O vacancy near the interface of amorphous HfO$_2$ on single-layer WS$_2$, z = 5.2 Å into a-HfO$_2$ (z = 0 at interface 1), bonding neighbors: 4 Hf
functional: r²SCAN+rVV10
remark: one site in one model; one charge is only metastable; includes a wider rearrangement of the stack; not converged with the cell's size; a lower structure may be missing; the same calculation in HSE06 missed its lab check
thermodynamic charge transition level ε(+2/+1) relative to the valence band maximum of monolayer WS$_2$: 3.44 eV
thermodynamic charge transition level ε(+2/0) relative to the valence band maximum of monolayer WS$_2$: 2.66 eV